First-principles data

- cubic SrTiO3 (Pm-3m) with Cl/(Cl+O) = 2.08% (1.0×10²¹ cm⁻³), periodic neutral impurities, r2SCAN lattice of the undoped host, spin-orbit coupling neglected: LAK on r2SCAN geometries (remark: not checked against measurements; forms that distort the whole host were lower) band velocity at EF normalised to the undoped value after correction for band folding by the dopant array 0.99, spectral weight of the unfolded band at the Fermi surface 95 %, Cl-derived fraction of the band at the Fermi level EF 0.1 %, percentage contribution of the replaced atom to the undoped band at the Fermi level 0.0 %